diamond-cubic Ge [Fd-3m], interstitial Cu, at the measured lattice, charge +1, atom: Ge with 4 Ge at 2.45 to 2.49 Å and 1 Cu at 2.53 Å, 2.5 Å from the defect / PBEsol ΔSCF on r2SCAN geometries (remark: such values missed their lab check; one k-point can split like atoms by about 0.3 eV) / Ge 2p core-level shift relative to the perfect crystal: 0.29 eV
alpha-quartz SiO2 [P3221, no. 154], Nb-on-Si substitution, in its lowest form at each charge / HSE (remark: the supercell may bias an open shell's anisotropy; not checked against measurements) / CTL (0/-1) referenced to the valence band edge, cell volume changed hydrostatically by -1.5%: 6.710 eV / CTL (0/-1) referenced to the valence band edge, cell volume changed hydrostatically by +1.5%: 6.678 eV / (0/-1) charge transition level above the VBM at -2% biaxial strain in the (001) plane: 6.773 eV / (0/-1) charge transition level above the VBM at +2% biaxial strain in the (001) plane: 6.556 eV / thermodynamic transition level (0/-1) relative to the valence band maximum, uniaxial stress along [100] giving -1% strain, energetically preferred orientation: 6.710 eV / thermodynamic transition level (0/-1) relative to the valence band maximum, uniaxial stress along [100] giving +1% strain, energetically preferred orientation: 6.653 eV
amorphous Al2O3 with 7.2 OH per nm², reaction O-H* + AlMe2(OiPr) → O-AlMe(OiPr)* + CH4 (AlMe2(OiPr) = isopropoxodimethylaluminium) at a full inhibitor layer of aniline (bound by aniline + OH* → C6H6N* + H2O; 4.5 per nm²), 1.11 nm² cell, gas at 10 Pa / transition-state theory on HSE06-D3(BJ)//r2SCAN+rVV10 (remark: not checked against measurements; one patch of a glass that a learned potential made; the slab has a lower form; with estimated vibrations) / Arrhenius activation energy of the reaction from the adsorbed state at 250 °C: 1.23 eV / log10 of the rate constant from the adsorbed state in s⁻¹ at 250 °C: -3.5 / log10 of the fraction of impinging molecules that react at 250 °C: -16.8
first intermediate in the aqueous cleavage of the Si-Si bond of SiH2(SiH3)-SiH3 (a cluster model of silicon) by OH⁻, 3 further explicit waters, etchant at 1 mol/L, associative path; at this point: adduct / B3LYP-D4/C-PCM / length of the Si–Si bond to the leaving group: 2.349 Å / length of the new Si-O bond: 1.909 Å / bond angle between the newly attached and departing groups: 95 °
gas-phase reaction HfCp(NEtMe)3 → HfCp(NEtMe)2 + NEtMe / PBE0-D3(BJ) (remark: not checked against measurements) / bond strength as the dissociation enthalpy at T = 298 K: 356.4 kJ mol⁻¹ / entropy of reaction at 298 K and 1 bar: 210 J/(mol K)
gaseous Se(SiH3), name: (silyl)selenium / CCSD(T)//ωB97X-D3(BJ) (remark: not checked against measurements) / IE_v: 9.33 eV / adiabatic ionization energy: 9.09 eV / vertical electron affinity: 2.50 eV / adiabatic EA: 2.66 eV / anion vertical detachment energy: 2.85 eV
Ag [Fm-3m, no. 225], Ag-site S at the energy barrier top for 1/6[11-2] shear on (111) / r²SCAN / Bader charge on S at the site closest to the fault plane: -0.69 e / distance between sulfur and its closest atom, for S on the site nearest the fault plane: 2.805 Å / net atomic charge of S from Bader analysis, far from the fault: -0.68 e / shortest interatomic distance to S at a site far from the fault: 2.919 Å / V_rel (far from the fault): 1.6 Å3
the reactant complex of the gas-phase protolysis MoO2Cl2 + HN(CH3)2 → MoO2(N(CH3)2)Cl + HCl, singlet / ωB97X-D3(BJ) / interatomic distance R(Mo-Cl) for the bond cleaved during the reaction: 2.35 Å / Mo-Cl Mayer bond order (bond broken by the reaction): 0.88 / interatomic distance R(H-N) for the bond cleaved during the reaction: 1.02 Å / H-N Mayer bond order (bond broken by the reaction): 0.94 / Mo-N bond distance (bond that forms during the reaction): 2.29 Å / Mo-N Mayer bond order (bond formed by the reaction): 0.45